* pristine Mo(110), reaction MoCl5 → MoCl4* + Cl* at a full inhibitor layer of 1,3-diisopropylimidazol-2-ylidene (bound by IiPr → C9H15N2* + ½ H2; 2.0 per nm²), lateral cell area: 1.54 nm²: optB88-vdW//r²SCAN+rVV10 (remark: not checked against measurements; from a constrained structure, not a true saddle; the reference layer relaxed to a lower form) transition-state energy relative to the separated reactants -2.14 eV
* bare W(110), reaction HfCp(NMe2)3 → C11H22HfN3* + H* (by C-H scission; HfCp(NMe2)3 = (cyclopentadienyl)tris(dimethylamido)hafnium) at a full inhibitor layer of aniline (bound by aniline → C6H6N* + ½ H2; 2.7 per nm²), 1.48 nm² cell: r²SCAN+rVV10 (remark: not checked against measurements) transition-state energy relative to the separated reactants 0.27 eV, E_TS − E_IS, with the adsorbed state as initial state (IS) 1.24 eV, ΔE_TS, inhibited minus uninhibited surface, each at its best site 3.48 eV